Sr2CuFeO3Se [P4/nmm] was studied in PBEsol+DMFT, where its largest lasting moment of a d shell in the paramagnet equals 4.661 μB and its largest instantaneous moment of a d shell equals 4.693 μB. Ru₂Ag₂Co [R3m, No. 160] was studied in PBEsol+DMFT, where its largest lasting moment of a d shell in the paramagnet equals 0.805 μB, its largest instantaneous moment of a d shell equals 1.646 μB and its mass enhancement of the quasiparticles equals 1.739. Ti₆In₂C [Fm-3m, No. 225] was studied in PBEsol+DMFT, where its largest lasting moment of a d shell in the paramagnet equals 0.334 μB, its largest instantaneous moment of a d shell equals 1.651 μB and its mass enhancement of the quasiparticles equals 1.301. CrNi₂Al₃ [P4/mmm, No. 123] (+2% equibiaxial strain in (001)) was studied in PBEsol+DMFT (remark: not the ground state), where its largest lasting moment of a d shell in the paramagnet equals 2.553 μB and its largest instantaneous moment of a d shell equals 3.058 μB. Within PBEsol+DMFT, Hf3FeRh2 [P4/mmm] (+2.4% biaxial strain in the (001) plane) is found to have a largest lasting moment of a d shell in the paramagnet of 0.741 μB, a largest instantaneous moment of a d shell of 1.823 μB and a mass enhancement of the quasiparticles of 1.536. CoRuSb2 [P21/m] was studied in PBEsol+DMFT, where its largest lasting moment of a d shell in the paramagnet equals 0.123 μB, its largest instantaneous moment of a d shell equals 1.411 μB and its mass enhancement of the quasiparticles equals 1.268. C₁₄H₂₄N₂NiO₁₅P₄ [C2/c, No. 15] was studied in PBEsol+DMFT, where its largest lasting moment of a d shell in the paramagnet equals 1.854 μB and its largest instantaneous moment of a d shell equals 1.896 μB. Within PBEsol+DMFT, MgTaRuAu [F-43m, No. 216] (same cell size and shape as MgTaRuIr) is found to have a largest lasting moment of a d shell in the paramagnet of 0.169 μB, a largest instantaneous moment of a d shell of 1.426 μB and a mass enhancement of the quasiparticles of 1.092. RuIrO4 [Cmmm] (+2% uniaxial strain along [010]) was studied in PBEsol+DMFT, where its largest lasting moment of a d shell in the paramagnet equals 0.405 μB, its largest instantaneous moment of a d shell equals 1.525 μB and its mass enhancement of the quasiparticles equals 1.296. Within PBEsol+DMFT, nickel nitride (Ni₃N) [P6₃22, No. 182] (+0.5% uniaxial deformation along [1-100]) is found to have a largest lasting moment of a d shell in the paramagnet of 0.097 μB, a largest instantaneous moment of a d shell of 1.072 μB and a mass enhancement of the quasiparticles of 1.541. HfCoNiSi₃ [R3m, No. 160] (+1.5% equibiaxial strain in (0001)) was studied in PBEsol+DMFT, where its largest lasting moment of a d shell in the paramagnet equals 0.052 μB, its largest instantaneous moment of a d shell equals 1.326 μB and its mass enhancement of the quasiparticles equals 1.073. Within PBEsol+DMFT, La2TiZnTa2O2 [P-4m2] is found to have a largest lasting moment of a d shell in the paramagnet of 0.318 μB, a largest instantaneous moment of a d shell of 1.682 μB and a mass enhancement of the quasiparticles of 1.077.